Simulation summary

Task: estimate the rVV10 result for YHBr₂ (space group P6₃/mmc, #194) (+1.2% (0001) biaxial strain).
Answer: lowest optical phonon at the zone centre (negative if imaginary) 20.91 cm⁻¹